Simulation summary

According to DFT (r2SCAN), Ba2AuZn3In4 (space group P-4m2) has a plasma energy of 4.74 eV, an rms band velocity at the Fermi level of 6.86 ×10⁵ m/s, an electrical resistivity times electron MFP of 15.8 ×10⁻¹⁶ Ω m², a plasma frequency along the direction where it is lowest of 3.78 eV, a maximum plasma energy ħω_p of 5.16 eV and a best-axis ρλ of 13.2 ×10⁻¹⁶ Ω m².

According to DFT (r2SCAN), Ti3Cu2Ga4 (space group C2/m) has a reflection dip wavelength λ_dip of 480 nm and a dip reflectivity R_dip of 39 %.